DFT results

crystal & system & functional & remark & result \\
\hline
wurtzite ZnO(10$\bar{1}$0) hydroxylated to 3.0 terminal and 3.0 bridging OH plus 3.0 adsorbed H$_{2}$O per nm² & Cl atom (bonded to Zn of the surface; accepting 2 H bonds from O) of reacted MoO2Cl2 (split into ClHMoO3 (with OH from the slab, with no bond to the surface) and Cl (on Zn)), coverage 0.75 per nm² & PBEsol ΔSCF on r2SCAN+rVV10 geometries & not checked against measurements; other products may be lower & Cl 2p3/2 binding energy shift relative to Cl bonded to Mo in gas-phase MoO$_{2}$Cl$_{2}$ -3.26 eV \\
bare Cu(100) slab & Cl atom (bonded to 4 Cu of the surface) of the adsorbed product of the step WCl5 → WCl4* + Cl*, coverage 0.99 per nm² & PBEsol ΔSCF on r2SCAN+rVV10 geometries & not checked against measurements; may be in another magnetic state; the product may have lower forms & BE(Cl 2p3/2) + Φ(adsorbate-free surface) − BE(Cl 2p3/2, Cl bonded to H in HCl gas) -4.08 eV \\
bare Rh(111) slab & Cl atom (in Cl2Si; bonded to Si) of reacted SiHCl3 (split into Cl2Si (on Rh), H (on Rh) and Cl (on Rh)), coverage 1.01 per nm² & r2SCAN ΔSCF on r2SCAN+rVV10 geometries & not checked against measurements; other products may be lower & BE(Cl 2p3/2) + Φ(adsorbate-free surface) − BE(Cl 2p3/2, Cl bonded to Si in SiHCl$_{3}$ gas) -2.54 eV; Cl 2p3/2 BE shift, initial-state part (adsorbate-free surface WF added, reference: Cl bonded to Si in gas-phase SiHCl$_{3}$) -0.07 eV; electronic relaxation part of the work-function-corrected chlorine 2p3/2 XPS shift vs. Cl attached to Si in SiHCl$_{3}$ vapour (Φ of the adsorbate-free surface added) -2.47 eV \\
bare Co(0001) slab & Cl atom (bonded to 3 Co of the surface; one of 2 alike) of reacted WCl6 (split into Cl4W (on Co) and 2 × Cl (on Co)), coverage 1.19 per nm² & RPBE ΔSCF on r2SCAN+rVV10 geometries & not checked against measurements; other products may be lower & BE(Cl 2p3/2) + Φ(adsorbate-free surface) − BE(Cl 2p3/2, Cl bonded to W in WCl$_{6}$ gas) -2.18 eV \\
hydroxylated monoclinic HfO$_{2}$($\bar{1}$11) surface (2.3 terminal OH/nm², 2.3 bridging OH/nm²) & Cl atom (bonded to Hf of the surface; accepting an H bond from O) of reacted SiMeCl3 (split into CH3Cl2Si (on Hf and O) and Cl (on Hf)), coverage 0.76 per nm² & HSE06 ΔSCF on r2SCAN+rVV10 geometries & not checked against measurements; other products may be lower & core-level Cl 2p3/2 binding-energy shift (relative to Cl bonded to Si in gaseous SiMeCl3) -3.40 eV \\
bare AlN (10$\bar{1}$0) substrate & Cl atom (in Cl4Ta; bonded to Ta) of reacted TaCl5 (split into Cl4Ta (on Al and N) and Cl (on Al)), coverage 1.08 per nm² & HSE06 ΔSCF on r2SCAN+rVV10 geometries & not checked against measurements; other products may be lower & core-level Cl 2p3/2 binding-energy shift relative to Cl bonded to Ta in gaseous TaCl$_{5}$, a mean over 5 such atoms -2.58 eV \\
surface-hydroxylated (0001) α-Al$_{2}$O$_{3}$ (areal density of bridging OH = 15.3 nm⁻²) & Cl atom (in Cl2OV; bonded to V; accepting an H bond from O; Cl-V 2.29 Å) of the adsorbed product of the step O-H* + VOCl3 → O-VOCl2* + HCl, coverage 0.73 per nm² & r2SCAN ΔSCF on r2SCAN+rVV10 geometries & not checked against measurements; the product may have lower forms & Cl 2p3/2 binding energy shift relative to Cl bonded to V in gas-phase VOCl$_{3}$ -4.09 eV; Cl 2p3/2 CLS in the initial-state approximation, relative to Cl bonded to V in isolated VOCl$_{3}$ molecules -3.10 eV; final-state contribution to the Cl 2p3/2 core-level shift relative to Cl bonded to V in gas-phase VOCl$_{3}$ -0.99 eV \\
(2×2) phase of fcc-site O on Ir(111) at 1/4 ML coverage & Cl atom (bonded to Mo, and to Ir of the surface; one of 2 alike) of intact adsorbed MoCl5, coverage 0.98 per nm² & PBEsol ΔSCF on r2SCAN+rVV10 geometries & not checked against measurements; may be in another magnetic state; at best metastable, as a reacted form is lower; a bond of the surface opens & BE(Cl 2p3/2) + Φ(adsorbate-free surface) − BE(Cl 2p3/2, Cl bonded to H in HCl gas) -3.76 eV \\
dried a-SiO$_{2}$ slab with a free OH coverage of 1.4 nm⁻² and strained Si exposed at the surface & Cl atom (in Cl5Ta; bonded to Ta, and to Si of the surface) of reacted TaCl5 (inserted into a surface Si-O bond), coverage 0.69 per nm² & PBEsol ΔSCF on r2SCAN+rVV10 geometries & not checked against measurements; one small patch, and a learned potential made the glass; the surface is metastable, as it has a lower form; other products may be lower & core-level Cl 2p3/2 binding-energy shift relative to Cl bonded to Ta in gaseous TaCl$_{5}$, a mean over 5 such atoms 0.11 eV \\
hydroxyl-covered monoclinic ZrO$_{2}$($\bar{1}$11) with a bridging OH density of 4.5 × 10¹⁴ cm⁻² & Cl atom (bonded to Si) of intact adsorbed SiHCl3, coverage 0.75 per nm² & r2SCAN ΔSCF on r2SCAN+rVV10 geometries & not checked against measurements; at best metastable, as a reacted form is lower; a bond of the surface opens & Cl 2p3/2 binding energy shift relative to Cl bonded to Si in gas-phase SiHCl$_{3}$ -3.46 eV; Cl 2p3/2 CLS in the initial-state approximation, relative to Cl bonded to Si in isolated SiHCl$_{3}$ molecules -2.13 eV; final-state contribution to the Cl 2p3/2 core-level shift relative to Cl bonded to Si in gas-phase SiHCl$_{3}$ -1.33 eV \\
bare Si(100) p(2×2) surface with tilted dimers & Cl atom (in Cl2Nb; bonded to Nb; one of 2 alike) of reacted NbCl5 (split into Cl2Nb (on Si) and 3 × Cl (on Si)), coverage 0.85 per nm² & r2SCAN ΔSCF on r2SCAN+rVV10 geometries & not checked against measurements; other products may be lower; less sure, as electrons probably drifted into a level that the hole pulls down & core-level Cl 2p3/2 binding-energy shift relative to Cl bonded to Nb in gaseous NbCl$_{5}$, a mean over 5 such atoms -2.03 eV; CLS_FS of Cl 2p3/2 with respect to Cl bonded to Nb in gaseous NbCl$_{5}$, a mean over 5 such atoms -1.91 eV \\
clean NiSi(010) surface (indexed in Pnma with b as the shortest axis) & Cl atom (bonded to Ta, and to Ni of the surface; Cl-Ta 2.44 Å, Cl-surface Ni 2.31 Å) of intact adsorbed TaCl5, coverage 0.89 per nm² & r2SCAN ΔSCF on r2SCAN+rVV10 geometries & not checked against measurements; the thin slab distorts; the surface is metastable, as it has a lower form; at best metastable, as a reacted form is lower & ΔE$_{B}$(Cl 2p3/2) + Φ(adsorbate-free surface), relative to the average over 5 Cl bonded to Ta in gaseous TaCl$_{5}$ -2.46 eV; initial-state part of the Cl 2p3/2 shift (relative to Cl bonded to Ta in gaseous TaCl5, a mean over 5 such atoms, after adding the adsorbate-free surface's work function) -0.22 eV; final-state (screening) part of the Cl 2p3/2 shift (relative to Cl bonded to Ta in gaseous TaCl5, a mean over 5 such atoms, after adding the adsorbate-free surface's work function) -2.24 eV \\
Si0.5Ge0.5(100)-(2×1), with one H on each dimer atom & Cl atom (in Cl3Si; bonded to Si; one of 3 alike) of the adsorbed product of the step Si-H* + SiCl4 → Si-SiCl3* + HCl, coverage 0.82 per nm² & PBEsol ΔSCF on r2SCAN+rVV10 geometries & not checked against measurements; one random arrangement of the alloy; the product may have lower forms & Cl 2p3/2 binding energy shift relative to Cl bonded to Si in gas-phase SiCl$_{4}$ -2.35 eV \\
bare bixbyite Y2O3(111) & Cl atom (in Cl3Hf; bonded to Hf) of reacted HfCl4 (split into Cl3Hf (on O and Y) and Cl (on Y)), coverage 0.52 per nm² & PBEsol ΔSCF on r2SCAN+rVV10 geometries & not checked against measurements; other products may be lower & Cl 2p3/2 binding energy shift relative to Cl bonded to Hf in gas-phase HfCl$_{4}$ -3.49 eV \\
bare, distorted (100) surface of cubic TaN & Cl atom (bonded to 2 Ta of the surface) of reacted SiCl2 (split into ClSi (on N and Ta) and Cl (on Ta)), coverage 0.65 per nm² & PBEsol ΔSCF on r2SCAN+rVV10 geometries & not checked against measurements; the thin slab distorts; the surface is metastable, as it has a lower form; includes a rearrangement of the slab; the slab is probably too thin, so it may be 0.4 eV off; other products may be lower & BE(Cl 2p3/2) + Φ(adsorbate-free surface) − BE(Cl 2p3/2, Cl bonded to Si in SiCl$_{2}$ gas) -3.57 eV \\
bare GaAs (110) substrate & Cl atom (in Cl5Si2; bonded to Si; one of 5 alike) of reacted Si2Cl6 (split into Cl5Si2 (on As) and Cl (on Ga)), coverage 0.74 per nm² & PBEsol ΔSCF on r2SCAN+rVV10 geometries & not checked against measurements; other products may be lower & Cl 2p3/2 binding energy shift relative to Cl bonded to Si in gas-phase Si$_{2}$Cl$_{6}$ -1.33 eV \\